DFT results

scalar-relativistic Hartree-Fock gives an isolated pair of neutral Ta and W atoms (lowest electronic state found, relative to the separate atoms) (remark: not checked against measurements; lacks spin-orbit coupling, which matters here) an interaction energy (1.8 Å apart) of 5.374 eV and an interaction energy (2 Å apart) of 2.295 eV.
scalar-relativistic PBE0 gives the Mg–Sr pair (neutral atoms, isolated) (lowest electronic state found, relative to the separate atoms) (remark: not checked against measurements) an interaction energy (0.5 Å apart) of 957.3 eV, an interaction energy (0.6 Å apart) of 548.9 eV, an interaction energy (0.7 Å apart) of 325.3 eV, an interaction energy (0.8 Å apart) of 206.2 eV, an interaction energy (0.9 Å apart) of 139.1 eV and an interaction energy (1 Å apart) of 97.96 eV.
scalar-relativistic MP2 gives the N–Lu pair (neutral atoms, isolated) (lowest electronic state found, relative to the separate atoms) (remark: not checked against measurements) an interaction energy (0.6 Å apart) of 406.9 eV, an interaction energy (0.7 Å apart) of 228.0 eV, an interaction energy (0.8 Å apart) of 127.3 eV, an interaction energy (0.9 Å apart) of 71.03 eV, an interaction energy (1.3 Å apart) of 4.813 eV and an interaction energy (1.5 Å apart) of -1.940 eV.
scalar-relativistic MP2 gives an isolated pair of neutral He and Pb atoms (lowest electronic state found, relative to the separate atoms) (remark: not checked against measurements; lacks spin-orbit coupling, which matters here) an interaction energy (1.2 Å apart) of 12.14 eV, an interaction energy (1.3 Å apart) of 8.096 eV, an interaction energy (1.4 Å apart) of 5.438 eV, an interaction energy (1.5 Å apart) of 3.671 eV, an interaction energy (1.6 Å apart) of 2.485 eV and an interaction energy (1.8 Å apart) of 1.134 eV.
scalar-relativistic Hartree-Fock predicts that the N–As pair (neutral atoms, isolated) (lowest electronic state found, relative to the separate atoms) (remark: not checked against measurements) has an interaction energy (0.9 Å apart) of 63.23 eV, an interaction energy (1 Å apart) of 36.45 eV, an interaction energy (1.1 Å apart) of 19.74 eV, an interaction energy (1.2 Å apart) of 9.766 eV, an interaction energy (1.3 Å apart) of 4.135 eV and an interaction energy (1.4 Å apart) of 1.248 eV.
scalar-relativistic PBE0 predicts that an isolated pair of neutral Ge and Ir atoms (lowest electronic state found, relative to the separate atoms) (remark: not checked against measurements; lacks spin-orbit coupling, which matters here) has an interaction energy (1.6 Å apart) of 6.514 eV, an interaction energy (1.8 Å apart) of -1.099 eV and an interaction energy (2 Å apart) of -3.860 eV.
scalar-relativistic ωB97M-V gives the Li–Mn pair (neutral atoms, isolated) (lowest electronic state found, relative to the separate atoms) (remark: not checked against measurements) an interaction energy (0.07 Å apart) of 9428.8 eV, an interaction energy (0.1 Å apart) of 5562.4 eV, an interaction energy (0.125 Å apart) of 3913.7 eV, an interaction energy (0.15 Å apart) of 2892.9 eV, an interaction energy (0.2 Å apart) of 1714.9 eV and an interaction energy (0.25 Å apart) of 1076.9 eV.
scalar-relativistic LDA gives an isolated pair of neutral P and Nb atoms (lowest electronic state found, relative to the separate atoms) (remark: not checked against measurements) an interaction energy (0.5 Å apart) of 1165.4 eV, an interaction energy (0.6 Å apart) of 659.8 eV, an interaction energy (0.7 Å apart) of 405.8 eV, an interaction energy (0.8 Å apart) of 260.5 eV, an interaction energy (0.9 Å apart) of 167.7 eV and an interaction energy (1 Å apart) of 106.7 eV.
scalar-relativistic MP2 predicts that the Si–Pt pair (neutral atoms, isolated) (lowest electronic state found, relative to the separate atoms) (remark: not checked against measurements) has an interaction energy (0.5 Å apart) of 1563.9 eV, an interaction energy (0.6 Å apart) of 865.5 eV, an interaction energy (0.7 Å apart) of 512.3 eV and an interaction energy (0.8 Å apart) of 314.8 eV.
scalar-relativistic LDA gives an isolated pair of neutral F and Pt atoms (lowest electronic state found, relative to the separate atoms) (remark: not checked against measurements; lacks spin-orbit coupling, which matters here) an interaction energy (0.8 Å apart) of 182.5 eV, an interaction energy (0.9 Å apart) of 107.8 eV, an interaction energy (1 Å apart) of 63.00 eV, an interaction energy (1.1 Å apart) of 35.24 eV, an interaction energy (1.2 Å apart) of 18.06 eV and an interaction energy (1.3 Å apart) of 7.624 eV.
scalar-relativistic MP2 predicts that the Co–Rb pair (neutral atoms, isolated) (lowest electronic state found, relative to the separate atoms) (remark: not checked against measurements; far from CCSD(T), as second order isn't enough) has an interaction energy (1.3 Å apart) of 21.60 eV, an interaction energy (1.4 Å apart) of 11.80 eV, an interaction energy (1.5 Å apart) of 6.452 eV, an interaction energy (1.6 Å apart) of 4.881 eV and an interaction energy (1.8 Å apart) of 1.284 eV.
scalar-relativistic CCSD(T) gives an isolated pair of neutral Be and F atoms (lowest electronic state found, relative to the separate atoms) (remark: not checked against measurements) an interaction energy (0.25 Å apart) of 569.1 eV, an interaction energy (0.3 Å apart) of 382.2 eV, an interaction energy (0.35 Å apart) of 271.1 eV, an interaction energy (0.4 Å apart) of 202.1 eV, an interaction energy (0.45 Å apart) of 157.1 eV and an interaction energy (0.5 Å apart) of 122.7 eV.
scalar-relativistic PBE0 gives an isolated pair of neutral B and Kr atoms (lowest electronic state found, relative to the separate atoms) (remark: not checked against measurements) an interaction energy (0.9 Å apart) of 68.40 eV, an interaction energy (1 Å apart) of 44.54 eV, an interaction energy (1.1 Å apart) of 28.94 eV, an interaction energy (1.2 Å apart) of 18.88 eV, an interaction energy (1.3 Å apart) of 12.43 eV and an interaction energy (1.4 Å apart) of 8.312 eV.
scalar-relativistic ωB97M-V gives the S–Lu pair (neutral atoms, isolated) (lowest electronic state found, relative to the separate atoms) (remark: not checked against measurements) an interaction energy (2 Å apart) of -4.147 eV.
scalar-relativistic ωB97M-V predicts that the Ru–Pd pair (neutral atoms, isolated) (lowest electronic state found, relative to the separate atoms) (remark: not checked against measurements) has an interaction energy (0.35 Å apart) of 8102.8 eV, an interaction energy (0.4 Å apart) of 5554.7 eV, an interaction energy (0.45 Å apart) of 3946.7 eV, an interaction energy (0.5 Å apart) of 2903.2 eV, an interaction energy (0.6 Å apart) of 1657.6 eV and an interaction energy (0.7 Å apart) of 963.6 eV.
scalar-relativistic LDA predicts that the Ca–Y pair (neutral atoms, isolated) (lowest electronic state found, relative to the separate atoms) (remark: not checked against measurements) has an interaction energy (1.2 Å apart) of 59.90 eV, an interaction energy (1.3 Å apart) of 40.69 eV, an interaction energy (1.4 Å apart) of 27.61 eV, an interaction energy (1.5 Å apart) of 18.67 eV, an interaction energy (1.6 Å apart) of 12.54 eV and an interaction energy (1.8 Å apart) of 5.540 eV.